formula  theory  remark  result
a-ZnO–SiO2–Ga2O3 (52.3 mol% ZnO, 34.1 mol% SiO2, 13.6 mol% Ga2O3)  r²SCAN+rVV10  a learned potential made the glass; this method failed its lab check; its conductivities tend to be low  thermal conductivity at 600 K from Allen-Feldman theory 0.786 W/(m K)
amorphous Ge31Si9Te43S17  r²SCAN+rVV10  a learned potential made the glass; this method failed its lab check; its conductivities tend to be low  thermal conductivity at 100 K from Allen-Feldman theory 0.128 W/(m K); thermal conductivity at 150 K from Allen-Feldman theory 0.135 W/(m K); thermal conductivity at 200 K from Allen-Feldman theory 0.137 W/(m K); thermal conductivity at 250 K from Allen-Feldman theory 0.139 W/(m K); thermal conductivity at 400 K from Allen-Feldman theory 0.140 W/(m K); thermal conductivity at 500 K from Allen-Feldman theory 0.141 W/(m K)
a-SiO0.55N0.97  r²SCAN+rVV10  a learned potential made the glass; this method failed its lab check; its conductivities tend to be low  thermal conductivity at 100 K from Allen-Feldman theory 0.468 W/(m K); thermal conductivity at 150 K from Allen-Feldman theory 0.754 W/(m K); thermal conductivity at 200 K from Allen-Feldman theory 0.975 W/(m K); thermal conductivity at 250 K from Allen-Feldman theory 1.14 W/(m K); thermal conductivity at 400 K from Allen-Feldman theory 1.45 W/(m K); thermal conductivity at 500 K from Allen-Feldman theory 1.55 W/(m K)
amorphous Si58N29C8H5 at 2.353 g/cm³  r²SCAN+rVV10  a learned potential made the glass; this method failed its lab check; its conductivities tend to be low  thermal conductivity at 100 K from Allen-Feldman theory 0.375 W/(m K); thermal conductivity at 150 K from Allen-Feldman theory 0.548 W/(m K); thermal conductivity at 200 K from Allen-Feldman theory 0.663 W/(m K); thermal conductivity at 250 K from Allen-Feldman theory 0.740 W/(m K); thermal conductivity at 400 K from Allen-Feldman theory 0.860 W/(m K); thermal conductivity at 500 K from Allen-Feldman theory 0.897 W/(m K)
a-ZnO–ZrO2 (70 mol% ZnO, 30 mol% ZrO2)  r²SCAN+rVV10  a learned potential made the glass; this method failed its lab check; its conductivities tend to be low  thermal conductivity at 600 K from Allen-Feldman theory 1.01 W/(m K)
amorphous Hf53Sr30Sc17 oxide  r²SCAN+rVV10  a learned potential made the glass; this method failed its lab check; its conductivities tend to be low  thermal conductivity at 600 K from Allen-Feldman theory 0.826 W/(m K)
a-ZrO2-GeO2-TeO2 (molar ratio 32:5:63)  r²SCAN+rVV10  a learned potential made the glass; this method failed its lab check; its conductivities tend to be low  thermal conductivity at 600 K from Allen-Feldman theory 0.666 W/(m K)
a-Al2O3–SiO2–P2O5 (43.1 mol% Al2O3, 46.2 mol% SiO2, 10.8 mol% P2O5)  r²SCAN+rVV10  a learned potential made the glass; the cells have voids; this method failed its lab check; its conductivities tend to be low  thermal conductivity at 100 K from Allen-Feldman theory 0.439 W/(m K); thermal conductivity at 150 K from Allen-Feldman theory 0.639 W/(m K); thermal conductivity at 200 K from Allen-Feldman theory 0.785 W/(m K); thermal conductivity at 250 K from Allen-Feldman theory 0.892 W/(m K); thermal conductivity at 400 K from Allen-Feldman theory 1.08 W/(m K); thermal conductivity at 500 K from Allen-Feldman theory 1.14 W/(m K)
a-Se64In19Si17  r²SCAN+rVV10  a learned potential made the glass; this method failed its lab check; its conductivities tend to be low  thermal conductivity at 100 K from Allen-Feldman theory 0.139 W/(m K); thermal conductivity at 150 K from Allen-Feldman theory 0.151 W/(m K); thermal conductivity at 200 K from Allen-Feldman theory 0.156 W/(m K); thermal conductivity at 250 K from Allen-Feldman theory 0.160 W/(m K); thermal conductivity at 400 K from Allen-Feldman theory 0.163 W/(m K); thermal conductivity at 500 K from Allen-Feldman theory 0.164 W/(m K)
a-Hf0.71Si0.29O0.94N0.71  r²SCAN+rVV10  a learned potential made the glass; this method failed its lab check; its conductivities tend to be low  thermal conductivity at 100 K from Allen-Feldman theory 0.338 W/(m K); thermal conductivity at 150 K from Allen-Feldman theory 0.467 W/(m K); thermal conductivity at 200 K from Allen-Feldman theory 0.570 W/(m K); thermal conductivity at 250 K from Allen-Feldman theory 0.649 W/(m K); thermal conductivity at 400 K from Allen-Feldman theory 0.787 W/(m K); thermal conductivity at 500 K from Allen-Feldman theory 0.834 W/(m K)
a-Ta2O5–Sc2O3–TiO2–La2O3 (52.2 mol% Ta2O5, 20.4 mol% Sc2O3, 23 mol% TiO2, 4.4 mol% La2O3)  r²SCAN+rVV10  a learned potential made the glass; this method failed its lab check; its conductivities tend to be low  thermal conductivity at 100 K from Allen-Feldman theory 0.380 W/(m K); thermal conductivity at 150 K from Allen-Feldman theory 0.529 W/(m K); thermal conductivity at 200 K from Allen-Feldman theory 0.640 W/(m K); thermal conductivity at 250 K from Allen-Feldman theory 0.721 W/(m K); thermal conductivity at 400 K from Allen-Feldman theory 0.857 W/(m K); thermal conductivity at 500 K from Allen-Feldman theory 0.901 W/(m K)
a-ZnO–MgO–HfO2–In2O3 (47.2 mol% ZnO, 28.7 mol% MgO, 21.5 mol% HfO2, 2.6 mol% In2O3)  r²SCAN+rVV10  a learned potential made the glass; this method failed its lab check; its conductivities tend to be low  thermal conductivity at 600 K from Allen-Feldman theory 0.903 W/(m K)
a-HfO2–Lu2O3–Ta2O5–La2O3 (80.2 mol% HfO2, 10.8 mol% Lu2O3, 5.4 mol% Ta2O5, 3.6 mol% La2O3)  r²SCAN+rVV10  a learned potential made the glass; this method failed its lab check; its conductivities tend to be low  thermal conductivity at 600 K from Allen-Feldman theory 0.943 W/(m K)
amorphous Zn65In25Al10 oxide  r²SCAN+rVV10  a learned potential made the glass; this method failed its lab check; its conductivities tend to be low  thermal conductivity at 100 K from Allen-Feldman theory 0.451 W/(m K); thermal conductivity at 150 K from Allen-Feldman theory 0.582 W/(m K); thermal conductivity at 200 K from Allen-Feldman theory 0.671 W/(m K); thermal conductivity at 250 K from Allen-Feldman theory 0.730 W/(m K); thermal conductivity at 400 K from Allen-Feldman theory 0.819 W/(m K); thermal conductivity at 500 K from Allen-Feldman theory 0.845 W/(m K)
a-Te85Ge15  r²SCAN+rVV10  a learned potential made the glass; this method failed its lab check; its conductivities tend to be low  thermal conductivity at 600 K from Allen-Feldman theory 0.131 W/(m K)
a-Se42As40Ge18  r²SCAN+rVV10  a learned potential made the glass; this method failed its lab check; its conductivities tend to be low  thermal conductivity at 100 K from Allen-Feldman theory 0.141 W/(m K); thermal conductivity at 150 K from Allen-Feldman theory 0.150 W/(m K); thermal conductivity at 200 K from Allen-Feldman theory 0.154 W/(m K); thermal conductivity at 250 K from Allen-Feldman theory 0.156 W/(m K); thermal conductivity at 400 K from Allen-Feldman theory 0.159 W/(m K); thermal conductivity at 500 K from Allen-Feldman theory 0.159 W/(m K)
amorphous Ti72Si28 oxide  r²SCAN+rVV10  a learned potential made the glass; this method failed its lab check; its conductivities tend to be low  thermal conductivity at 100 K from Allen-Feldman theory 0.477 W/(m K); thermal conductivity at 150 K from Allen-Feldman theory 0.686 W/(m K); thermal conductivity at 200 K from Allen-Feldman theory 0.839 W/(m K); thermal conductivity at 250 K from Allen-Feldman theory 0.951 W/(m K); thermal conductivity at 400 K from Allen-Feldman theory 1.14 W/(m K); thermal conductivity at 500 K from Allen-Feldman theory 1.21 W/(m K)
a-HfO2–Y2O3–SiO2 (72.3 mol% HfO2, 20.5 mol% Y2O3, 7.2 mol% SiO2)  r²SCAN+rVV10  a learned potential made the glass; this method failed its lab check; its conductivities tend to be low  thermal conductivity at 600 K from Allen-Feldman theory 0.964 W/(m K)
a-SnO2-In2O3-ZnO (26.6 mol% In2O3 and 16.5 mol% ZnO, balance SnO2)  r²SCAN+rVV10  a learned potential made the glass; this method failed its lab check; its conductivities tend to be low  thermal conductivity at 100 K from Allen-Feldman theory 0.463 W/(m K); thermal conductivity at 150 K from Allen-Feldman theory 0.609 W/(m K); thermal conductivity at 200 K from Allen-Feldman theory 0.709 W/(m K); thermal conductivity at 250 K from Allen-Feldman theory 0.778 W/(m K); thermal conductivity at 400 K from Allen-Feldman theory 0.882 W/(m K); thermal conductivity at 500 K from Allen-Feldman theory 0.913 W/(m K)
a-S43Ge38Sb19  r²SCAN+rVV10  a learned potential made the glass; this method failed its lab check; its conductivities tend to be low  thermal conductivity at 600 K from Allen-Feldman theory 0.212 W/(m K)
amorphous In2O3/SnO2-doped ZnO (9.3 mol% In2O3 and 8.7 mol% SnO2)  r²SCAN+rVV10  a learned potential made the glass; this method failed its lab check; its conductivities tend to be low  thermal conductivity at 100 K from Allen-Feldman theory 0.473 W/(m K); thermal conductivity at 150 K from Allen-Feldman theory 0.606 W/(m K); thermal conductivity at 200 K from Allen-Feldman theory 0.694 W/(m K); thermal conductivity at 250 K from Allen-Feldman theory 0.753 W/(m K); thermal conductivity at 400 K from Allen-Feldman theory 0.841 W/(m K); thermal conductivity at 500 K from Allen-Feldman theory 0.866 W/(m K)
a-ZnO-SnO2 (36 mol% SnO2, balance ZnO)  r²SCAN+rVV10  a learned potential made the glass; this method failed its lab check; its conductivities tend to be low  thermal conductivity at 100 K from Allen-Feldman theory 0.461 W/(m K); thermal conductivity at 150 K from Allen-Feldman theory 0.605 W/(m K); thermal conductivity at 200 K from Allen-Feldman theory 0.703 W/(m K); thermal conductivity at 250 K from Allen-Feldman theory 0.770 W/(m K); thermal conductivity at 400 K from Allen-Feldman theory 0.871 W/(m K); thermal conductivity at 500 K from Allen-Feldman theory 0.901 W/(m K)
a-Al2O3–SiO2–HfO2–La2O3 (36.2 mol% Al2O3, 29 mol% SiO2, 26.1 mol% HfO2, 8.7 mol% La2O3)  r²SCAN+rVV10  a learned potential made the glass; this method failed its lab check; its conductivities tend to be low  thermal conductivity at 100 K from Allen-Feldman theory 0.376 W/(m K); thermal conductivity at 150 K from Allen-Feldman theory 0.556 W/(m K); thermal conductivity at 200 K from Allen-Feldman theory 0.693 W/(m K); thermal conductivity at 250 K from Allen-Feldman theory 0.795 W/(m K); thermal conductivity at 400 K from Allen-Feldman theory 0.967 W/(m K); thermal conductivity at 500 K from Allen-Feldman theory 1.02 W/(m K)
amorphous Si82Mg18 oxide  r²SCAN+rVV10  a learned potential made the glass; this method failed its lab check; its conductivities tend to be low  thermal conductivity at 100 K from Allen-Feldman theory 0.470 W/(m K); thermal conductivity at 150 K from Allen-Feldman theory 0.660 W/(m K); thermal conductivity at 200 K from Allen-Feldman theory 0.791 W/(m K); thermal conductivity at 250 K from Allen-Feldman theory 0.884 W/(m K); thermal conductivity at 400 K from Allen-Feldman theory 1.05 W/(m K); thermal conductivity at 500 K from Allen-Feldman theory 1.11 W/(m K)
a-SnO2–Ga2O3–Al2O3 (57.1 mol% SnO2, 25.7 mol% Ga2O3, 17.1 mol% Al2O3)  r²SCAN+rVV10  a learned potential made the glass; this method failed its lab check; its conductivities tend to be low  thermal conductivity at 100 K from Allen-Feldman theory 0.434 W/(m K); thermal conductivity at 150 K from Allen-Feldman theory 0.599 W/(m K); thermal conductivity at 200 K from Allen-Feldman theory 0.717 W/(m K); thermal conductivity at 250 K from Allen-Feldman theory 0.802 W/(m K); thermal conductivity at 400 K from Allen-Feldman theory 0.941 W/(m K); thermal conductivity at 500 K from Allen-Feldman theory 0.984 W/(m K)
a-Hf0.75Sc0.2Si0.05O0.76N0.76  r²SCAN+rVV10  a learned potential made the glass; this method failed its lab check; its conductivities tend to be low  thermal conductivity at 100 K from Allen-Feldman theory 0.385 W/(m K); thermal conductivity at 150 K from Allen-Feldman theory 0.527 W/(m K); thermal conductivity at 200 K from Allen-Feldman theory 0.638 W/(m K); thermal conductivity at 250 K from Allen-Feldman theory 0.721 W/(m K); thermal conductivity at 400 K from Allen-Feldman theory 0.857 W/(m K); thermal conductivity at 500 K from Allen-Feldman theory 0.899 W/(m K)
amorphous Zr40Hf39Al21 oxynitride with 7% N  r²SCAN+rVV10  a learned potential made the glass; this method failed its lab check; its conductivities tend to be low  thermal conductivity at 600 K from Allen-Feldman theory 1.12 W/(m K)
a-Al2O3–Na2O–SiO2 (58.2 mol% Al2O3, 23.6 mol% Na2O, 18.2 mol% SiO2)  r²SCAN+rVV10  a learned potential made the glass; this method failed its lab check; its conductivities tend to be low  thermal conductivity at 600 K from Allen-Feldman theory 1.30 W/(m K)
a-Hf0.62Mg0.17Zr0.15Si0.06O1.54N0.19  r²SCAN+rVV10  a learned potential made the glass; this method failed its lab check; its conductivities tend to be low  thermal conductivity at 100 K from Allen-Feldman theory 0.386 W/(m K); thermal conductivity at 150 K from Allen-Feldman theory 0.538 W/(m K); thermal conductivity at 200 K from Allen-Feldman theory 0.653 W/(m K); thermal conductivity at 250 K from Allen-Feldman theory 0.737 W/(m K); thermal conductivity at 400 K from Allen-Feldman theory 0.873 W/(m K); thermal conductivity at 500 K from Allen-Feldman theory 0.915 W/(m K)
amorphous Ta71Al18Ba11 oxide  r²SCAN+rVV10  a learned potential made the glass; this method failed its lab check; its conductivities tend to be low  thermal conductivity at 600 K from Allen-Feldman theory 0.731 W/(m K)
amorphous Ga19Si11Te51Se19  r²SCAN+rVV10  a learned potential made the glass; this method failed its lab check; its conductivities tend to be low  thermal conductivity at 600 K from Allen-Feldman theory 0.121 W/(m K)
a-Se75S16Ge9  r²SCAN+rVV10  a learned potential made the glass; this method failed its lab check; its conductivities tend to be low  thermal conductivity at 100 K from Allen-Feldman theory 0.120 W/(m K); thermal conductivity at 150 K from Allen-Feldman theory 0.125 W/(m K); thermal conductivity at 200 K from Allen-Feldman theory 0.127 W/(m K); thermal conductivity at 250 K from Allen-Feldman theory 0.128 W/(m K); thermal conductivity at 400 K from Allen-Feldman theory 0.130 W/(m K); thermal conductivity at 500 K from Allen-Feldman theory 0.130 W/(m K)